Computed values

Q: What does r2SCAN+rVV10 give for CHF3 adsorbed on GaN(0001), with OH on three in four of the top Ga atoms and H2O on the rest (coverage 0.95 per nm², intact) (remark: the slab has an unscreened polarization field; the surface is metastable, as it has a lower form)?
A: The deformation energy of the substrate is 0.13 eV, the deformation energy of the adsorbate is 0.01 eV, the ΔE_int of the deformed adsorbate and slab is -0.47 eV, the nonlocal dispersion contribution to the adsorption energy is -0.15 eV, the ZPE change on adsorption is 0.02 eV and the highest adsorbate harmonic frequency is 3126 cm⁻¹.

Q: What does RPBE at r2SCAN's lattice give for Cl on C's site next to Ga on Si's site in 4H-SiC (space group P63mc) (4H polytype, charge 0, Cs symmetry, atom: the defect's Cl, with 3 Si and 1 Ga as neighbours)?
A: The highest single-atom vibrational wavenumber in a 96-site cell with one k-point and all other atoms frozen is 296 cm⁻¹.

Q: What does ωB97X-D3(BJ) give for the gas-phase abstraction Ru(Me-amd)2(CO)2 + CH3 → Ru(CH3NC(CH2)NCH3)(Me-amd)(CO)2 + CH4 (Me-amd: N,N'-dimethylacetamidinate)?
A: The reacting C-H bond length in reactant 1 is 1.10 Å, the BO_Mayer(C–H) of the reacting bond in reactant 1 is 0.95, the atomic charge of Ru in the first reactant from Hirshfeld population analysis is 0.42 e and the q_Hirshfeld(C) at the reaction site in the first reactant is -0.10 e.

Q: What does HSE06 give for interstitial Ru in alpha-Al2O3 (space group R-3c) (charge +3, spin 1/2, about C1 symmetry, nucleus: O with 4 Al at 1.88 to 2.17 Å and 1 Ru at 2.05 Å, 2.05 Å from the atom with the most spin)?
A: The smallest-magnitude principal value of the ¹⁷O hyperfine tensor is 4.00 MHz, the ¹⁷O A-tensor eigenvalue of intermediate magnitude is 4.43 MHz, the oxygen-17 hyperfine interaction tensor eigenvalue farthest from zero is -10.1 MHz and the core-polarization contribution to the ¹⁷O isotropic hyperfine coupling constant is 2.67 MHz.

Q: What does r²SCAN give for C on S's site next to F on S's site in 2H-MoS2 (space group P63/mmc) (2H polytype, at the measured lattice, charge 0, C3v symmetry, atom: the defect's C, with 3 Mo and 1 F as neighbours)?
A: The single-atom spring constant k_max along the stiffest direction with all other atoms clamped is 16.6 eV/Å², the self-force constant along the middle principal axis with the rest of the lattice frozen is 16.2 eV/Å² and the on-site IFC (softest axis, other atoms fixed) is 15.9 eV/Å².

Q: What does r2SCAN+rVV10//rev-vdW-DF2 give for loss of one I atom from adsorbed SiCl₂I₂ to the surface, forming SiCl₂I* and I*, on Si-terminated Mo₅Si₃(110) (remark: not checked against measurements)?
A: The Δ_rE for separately adsorbed species is -1.77 eV.

Task: estimate the r²SCAN result for a Ga atom (bonded to 4 O; 3.98 Å from the defect) at an O vacancy (charge 0; the missing O was bonded to 2 In, 1 Ga and 1 Zn; nearest metals Zn at 1.7 Å, Ga at 1.7 Å, In at 2.4 Å, In at 2.4 Å and Ga at 3.3 Å) in amorphous In-Ga-Zn-O (In:Ga:Zn = 4:1:1) (remark: such values missed their lab check; a learned potential made the glass).
Answer: ⁷¹Ga quadrupole coupling C_Q (eQV_zz/h) 9.5 MHz and asymmetry parameter η of the electric field gradient tensor 0.78

Q: What does r2SCAN with semicore states give for an O atom (bonded to 1 Ga and 2 Zn at 1.83 to 1.94 Å) in gallium zinc oxide (amorphous, 1 Ga per 2 Zn) (no defects, quench #3) (remark: such values missed their lab check; a learned potential made the glass)?
A: The ¹⁷O QCC (C_Q) is 4.30 MHz.

Task: estimate the r2SCAN+rVV10//rev-vdW-DF2 result for the reaction CH3NC(CH3)NCH2* → CH3NC(CH3)N* + CH2* on Sc/Si-terminated ScSi(010) (axes c < a < b) (remark: the same calculation in rev-vdW-DF2 missed its lab check).
Answer: activation energy from the adsorbed reactant 1.41 eV and transition-state energy referenced to the vapour-phase reactant -2.11 eV

Q: What does PBEsol ΔSCF on r2SCAN+rVV10 geometries give for a Zr atom (bonded to 4 N) of intact adsorbed Zr(NMe2)4 on bare W(110) (coverage 0.88 per nm²) (remark: not checked against measurements; at best metastable, as a reacted form is lower; less sure for a transition metal in a compound)?
A: The core-level Zr 3d5/2 binding-energy shift (relative to Zr bonded to 4 N in gaseous Zr(NMe2)4, after adding the adsorbate-free surface's work function) is -0.43 eV.

Task: estimate the LAK ΔSCF on r2SCAN geometries result for an O atom (neighbours Ga at 1.86 Å (which has 4 O), Ga at 2.00 Å (5 O), Ga at 2.05 Å (5 O), In at 2.42 Å (6 O); 2.88 Å from the defect) at interstitial H (charge -1; as H on metal; nearest metals Ga at 1.9 Å, In at 1.9 Å, Ga at 3.0 Å, Ga at 3.2 Å and Ga at 3.5 Å) in indium gallium oxide (amorphous, 1 In per 5 Ga) (remark: not checked against measurements; a learned potential made the glass; usually not the lowest form at this charge; without the cell's charged background, about 0.2 eV higher per unit of positive charge).
Answer: O 1s chemical shift in binding energy, referenced to the average of all O sites in the defect-free film 0.55 eV

Task: estimate the GGA-PBEsol result for the band of the skeletal bend at Ga bonded to five O (mixed with the bend of OH bonded to Ga and In; Ga-O stretch of O bonded to two Ga and Zn; one mode per cell) at the reacting site after the step O-GaMe2* + H2O → O-GaMe(OH)* + CH4 (earlier: GaMe3 binds at O-H and loses Me as CH4) on amorphous InGaZnO₄ surface carrying 6.9 × 10¹⁴ OH/cm² (slab model with a cell area of 1.2 nm²) (remark: not checked against measurements; one small patch, and a learned potential made the glass; the product may have lower forms; rough, from few k-points).
Answer: per-cell infrared absorption intensity summed over x and y in the surface plane 56 km/mol

Task: estimate the r2SCAN+rVV10 result for F₂ adsorbate on a clean bixbyite In₂O₃(111) slab (coverage 0.56 per nm², reacted: split into 2 × F (on In), 1 F-F bond opened) (remark: not checked against measurements; other products may be lower).
Answer: ΔE_ads, reactive, from the gas phase (exothermic < 0) -4.06 eV

Task: estimate the r2SCAN ΔSCF on r2SCAN+rVV10 geometries result for an O atom (bonded to C and Ta; accepting an H bond from O; one of 5 alike) of intact adsorbed Ta(OMe)5 on hydroxylated α-cristobalite SiO₂(101) (single silanols, 4.9 OH/nm²) (coverage 0.61 × 10¹⁴ cm⁻²) (remark: its lab check passed, but had no case like this).
Answer: O 1s core ionization energy (relative to the vacuum level of the surface with no adsorbate, calibrated using one experimental peak) 536.79 eV, oxygen 1s core-electron binding energy shift (ΔCEBE) from the same level in the substrate -1.19 eV, initial-state term of ΔE_B(O 1s) relative to the substrate line -0.64 eV and final-state component of the O 1s CLS (referenced to the substrate line) -0.55 eV

Q: What does r2SCAN on HSE06 geometries give for interstitial Ti in diamond cubic Si (space group Fd-3m) (charge 0, spin 1, about C3v symmetry, nucleus: Si with 4 Si at 2.35 to 2.42 Å and 1 Ti at 2.75 Å, 2.75 Å from the atom with the most spin, mean of 3 alike) (remark: the ground state is unsure)?
A: The site spin magnetisation (Voronoi-cell integration) is 0.097 electrons.

Task: estimate the r²SCAN result for an unsupported Ø 0.62 nm nanowire with [10-10] axial orientation, made of ditantalum nitride (space group P-3m1) (12 atoms per unit cell, composition Ta₈N₄) (remark: magnetic here, unlike the bulk, perhaps spuriously).
Answer: average bond length change upon relaxation from the ideal cut -4.1 % and largest center-to-center distance between atoms across the nanowire 4.8 Å

Q: What does HSE06 give for a substitutional Cr impurity at the Zn site in wurtzite zinc oxide (space group P6₃mc) (ground-state configuration in each charge state) (remark: not checked against measurements)?
A: The Fermi level above E_V at which the stable charge state changes between +2 and +1, for a hydrostatic volume change of -1.5% is 1.434 eV, the Fermi level above E_V at which the stable charge state changes between +2 and +1, for a hydrostatic volume change of +1.5% is 1.536 eV, the CTL (+2/+1) referenced to the valence band edge, -2% in-plane biaxial strain on (001) is 1.448 eV, the CTL (+2/+1) referenced to the valence band edge, +2% in-plane biaxial strain on (001) is 1.531 eV, the Fermi level above E_V at which the stable charge state changes between +2 and +1, for the lowest-energy defect orientation at -1% strain under uniaxial stress along [100] is 1.444 eV and the Fermi level above E_V at which the stable charge state changes between +2 and +1, for the lowest-energy defect orientation at +1% strain under uniaxial stress along [100] is 1.447 eV.

Task: estimate the r2SCAN+rVV10 result for the reaction Si-O + H2 → Si-H + H-O of one molecule with one Si-O bond in amorphous La₂Si₂O₇ network (attack on Si with 4 O ligands, at one bond of length 1.63 Å selected for a low TS, leaving O attached to 1 Si and 2 La at 99° and 124° relative to the bond) (remark: barely checked against measurements; a learned potential made the glass; other bonds change too; probably about 0.2 eV too low, to judge by coupled cluster on molecules; the search is unsure in glasses with a metal; the highest of 2 saddles; includes the molecule's move from another atom, where it may react more easily; a higher saddle may lie on the way).
Answer: E_act with respect to the molecule's most favorable state next to the bond 0.76 eV

Task: estimate the r2SCAN+rVV10 result for the band of the symmetric Co-Cl stretch of Cl bonded to three Co (mixed with the motion of the slab's own bonds; one mode per cell) at the reacting site after the step MoOCl4 → MoOCl3* + Cl* on clean Co(0001) surface (slab model with a cell area of 0.8 nm²) (remark: the product may have lower forms).
Answer: average bond length for the stretching mode 2.322 Å, Cartesian spring constant between the bonded atoms along the internuclear axis 3.8 eV/Å² and band composition (share of the assigned motion) 64 %

Task: estimate the binary-encounter-Bethe (BEB) theory on G0W0 levels//ωB97X-D3(BJ) result for gaseous TaClBr4 (name: tetrabromochlorotantalum) (remark: not checked against measurements).
Answer: total electron-impact ionization cross section Q_ion(12 eV) 1.02 Å², total electron-impact ionization cross section Q_ion(15 eV) 5.07 Å², total electron-impact ionization cross section Q_ion(20 eV) 11.6 Å², total electron-impact ionization cross section Q_ion(30 eV) 19.3 Å², total electron-impact ionization cross section Q_ion(50 eV) 24.4 Å² and total electron-impact ionization cross section Q_ion(70 eV) 24.8 Å²

Task: estimate the RPBE on rescaled r2SCAN geometries (VASP) result for substitutional Cu solute on the Al site at a coherent (111) twin boundary in scandium trialuminide (space group Pm-3m) (reflection twin, referenced to its site in the bulk) (remark: not checked against measurements).
Answer: E_seg (0.0 Å from the fault midplane, coordinated by 8 Al + 4 Sc) -0.093 eV and E_seg (2.3 Å from the fault midplane, coordinated by 8 Al + 4 Sc) 0.034 eV

Task: estimate the PBEsol ΔSCF on r2SCAN+rVV10 geometries result for a surface Hf atom (bonded to 2 O and 5 F; 1.9 Å below the adsorbate-free surface's top heavy atom) beside intact adsorbed HfCl4 on amorphous HfO₂ with a surface fluorine density of 6.7 nm⁻² (coverage 0.84 × 10¹⁴ cm⁻²) (remark: its lab check passed, but had no case like this; one small patch, and a learned potential made the glass; the surface is metastable, as it has a lower form; a bond of the surface opens; less sure for a transition metal in a compound).
Answer: hafnium 4f7/2 core-electron binding energy shift (ΔCEBE) from the same level in the substrate 1.50 eV

Q: What does r2SCAN+rVV10 give for the reaction Mg-O + NH3 → Mg-NH2 + H-O of one molecule with one Mg-O bond in amorphous CaMgSi₂O₆ network (at one 1.99 Å bond picked as typical, with the attacked Mg bonded to 5 O, and the leaving O to 1 Si, 1 Mg and 1 Ca at angles of 101° and 114° to the bond, in the product) (remark: a learned potential made the glass; other bonds change too; the product is barely a minimum)?
A: The Mg–O distance for the scissile bond (attacked to departing atom) is 2.89 Å, the d(Mg–N) between the attacked atom and the N from the molecule is 2.06 Å, the separation of the migrating hydrogen from the molecule-derived nitrogen is 1.79 Å and the separation between the departing oxygen and the hydrogen being transferred is 1.01 Å.

Task: estimate the HSE06 result for W on Hf's site next to a vacancy of O in HfZrO4 (space group Pc) (polar orthorhombic phase, Hf and Zr in alternate (001) planes, charge +3, spin 1/2, on the O site with 2 Hf and 2 Zr at a mean 2.19 Å, about C1 symmetry, nucleus: O with 1 W at 1.98 Å and 2 Zr at 2.08 to 2.21 Å, 1.98 Å from the atom with the most spin).
Answer: smallest-magnitude principal value of the ¹⁷O hyperfine tensor 5.18 MHz, ¹⁷O A-tensor eigenvalue of intermediate magnitude 6.79 MHz, oxygen-17 hyperfine interaction tensor eigenvalue farthest from zero -19.7 MHz and core-polarization contribution to the ¹⁷O isotropic hyperfine coupling constant 5.02 MHz

Q: What does binary-encounter-Bethe (BEB) theory on G0W0 levels//ωB97X-D3(BJ) give for gaseous In(OEt)3 (name: triethoxoindium) (remark: this method missed its lab check)?
A: The maximum total electron-impact ionization cross section is 27.4 Å².

Q: What does r2SCAN+rVV10 give for the band of the torsion of OH bonded to Ga (mixed with the Ga-O stretch of OH bonded to two Ga; the lower in wavenumber of 2 such; 2 modes per cell) on hydroxylated β-Ga2O3(010), with 5.8 terminal OH and 5.8 bridging OH per nm² (1.4 nm² cell) (remark: noisy force constants; less sure, as it couples to atoms that were held)?
A: The band composition (share of the assigned motion) is 60 %.

Task: estimate the r2SCAN on HSE06 geometries result for a defect pair of a substitutional Ge impurity at the Al site and interstitial N in wurtzite aluminum nitride (space group P6₃mc) (charge -1, spin 1/2, about Cs symmetry, nucleus: Ge with 4 N at 1.79 to 2.03 Å, part of the defect and with the most spin) (remark: this charge is never the stable one).
Answer: nuclear quadrupole coupling constant C_Q of ⁷³Ge 76.4 MHz and site spin magnetisation (Voronoi-cell integration) 0.313 electrons

Task: estimate the r²SCAN result for the recoil ejection of MoN from the surface of N/Mo(110) at a coverage of 7.2 atoms/nm² (MoN incl. shared ligands, outward surface-normal kick, 10 Mo-Mo, 1 Mo-N, 2 N-Mo surface bonds, Mo 1.01 Å below the top atom, 0.84 nm² cell, 0 K).
Answer: avg. Bader charge (bonded Mo neighbors, pre-kick) 0.28 e and avg. Bader charge (bonded N neighbors, pre-kick) -1.09 e

Q: What does DD-PBE0 on HSE06 geometries give for a W interstitial in zinc-blende GeSi (chemically ordered alloy, defect charge +1, spin state S = 1/2, approximate point group C3v) (remark: sensitive to the k-mesh)?
A: The integrated spin density summed over all Ge sites is 0.46 electrons, the integrated spin density summed over all Si sites is 0.28 electrons and the integrated spin density summed over all W sites is 0.26 electrons.

Task: estimate the HSE06 ΔSCF on r2SCAN geometries result for an O atom (neighbours Zn at 2.02 Å (which has 4 O), In at 2.04 Å (4 O), Zn at 2.13 Å (4 O), In at 2.23 Å (6 O); 2.51 Å from the defect) at an O vacancy (charge +2; the missing O was bonded to 2 In and 2 Zn; nearest metals In at 2.1 Å, Zn at 2.2 Å, In at 2.6 Å, Zn at 2.8 Å and In at 3.4 Å) in amorphous In-Ga-Zn-O (In:Ga:Zn = 5:1:3) (remark: not checked against measurements; a learned potential made the glass; without the cell's charged background, about 0.2 eV higher per unit of positive charge).
Answer: O 1s chemical shift in binding energy, referenced to the average of all O sites in the defect-free film 0.72 eV

Q: What does LAK with a full core hole on r2SCAN geometries give for a random O atom in amorphous In-Ga-Zn-O (In:Ga:Zn = 2:1:2) (defects: none) (remark: such values missed their lab check; a learned potential made the glass)?
A: The O K-edge absorption onset averaged over the 3 sites bonded to 2 In and 2 Ga (0.25 Mb threshold, 1 eV broadening, calibrated to the measured ZnO peak) is 532.25 eV, the ⟨E_onset⟩ of the O K edge (mean of 5 sites coordinated to 2 In + 1 Ga + 1 Zn, σ_abs = 0.25 Mb, broadening 1 eV, aligned to exp. ZnO peak) is 531.99 eV, the O K-edge absorption onset averaged over the 8 sites bonded to 2 In and 2 Zn (0.25 Mb threshold, 1 eV broadening, calibrated to the measured ZnO peak) is 531.75 eV, the O K-edge absorption onset averaged over the 7 sites bonded to 3 In and 1 Zn (0.25 Mb threshold, 1 eV broadening, calibrated to the measured ZnO peak) is 531.45 eV, the ⟨E_onset⟩ of the O K edge (mean of 6 sites coordinated to 1 In + 1 Ga + 1 Zn, σ_abs = 0.25 Mb, broadening 1 eV, aligned to exp. ZnO peak) is 531.94 eV and the ⟨E_onset⟩ of the O K edge (mean of 3 sites coordinated to 1 In + 1 Ga + 2 Zn, σ_abs = 0.25 Mb, broadening 1 eV, aligned to exp. ZnO peak) is 532.08 eV.

Q: What does HSE06 give for an N dangling bond (backed by three Ga) with added H near the interface of Si3N4 on the polar faces of GaN (1.0 Å into the GaN from interface 2, the N face, (000-1), of GaN against Si3N4) (remark: one site in one model)?
A: The net magnetic moment (spin only) in charge state 0 is 0.00 μ_B.